Calculated properties

When RbInO2 (I-42d) is calculated with r²SCAN+rVV10, the relative energy of the α-NaFeO2-type phase is -84 meV atom⁻¹.

When NaAlO2 (P41212) is calculated with r²SCAN+rVV10, the relative energy of the α-NaFeO2-type phase is 0.0 meV atom⁻¹.

When CsScO2 (I-42d) is calculated with r²SCAN+rVV10, the relative energy of the α-NaFeO2-type phase is 81 meV atom⁻¹.